Simulation summary

1. HgZn3S4 (Pmn21), (010) surface, ending in HgZnS over S: r²SCAN γ_surf 0.4 J m-2
2. MgNb2O6 (magnesium niobate) (P42/mnm, no. 136), (100) facet, top layer 3 O, then MgNb2: r²SCAN γ_surf 1.0 J m-2
3. (100) LaCo2AsN surface (Cmcm, no. 63), top layer LaCo2AsN, then LaCo2AsN: r²SCAN γ_surf 1.5 J m-2
4. U2Co2Al (P4/mbm), (100) surface, ending in half a plane of Al over Co: r²SCAN γ_surf 1.7 J m-2
5. MgSc2S4 (magnesium scandium sulfide) (Fd-3m, no. 227), (110) facet, top layer a half layer of S, then a half layer of Sc, a half layer of S and MgScS2: r²SCAN γ_surf 1.0 J m-2
6. CaMnSn (P4/nmm), (101) surface, ending in Sn over Mn: r²SCAN γ_surf 1.2 J m-2
7. Co3B (tricobalt boride) (Pnma, no. 62), (110) facet, top layer CoB, then 4 Co: r²SCAN γ_surf 2.5 J m-2
8. (11-22) BaSi4O9 surface (P-6c2, no. 188), top layer O, then 2 O, SiO, O, O and Si: r²SCAN γ_surf 1.1 J m-2
9. (010) Ag2Te4O11 surface (P-1, no. 2), top layer a half layer of O, then a half layer of O and O: r²SCAN γ_surf 0.8 J m-2
10. ScRh3B (Pm-3m), (111) surface, ending in half a plane of B over ScRh3: r²SCAN γ_surf 2.3 J m-2
11. (10-12) BiTiSbO6 surface (P-31c, no. 163), top layer 2 O, then 2 O and TiSb: r²SCAN γ_surf 0.8 J m-2
12. (010) BaGdAuSe3 surface (Cmcm, no. 63), top layer a half layer of Ba, then 2 Se: r2SCAN+rVV10 γ_surf 0.8 J m-2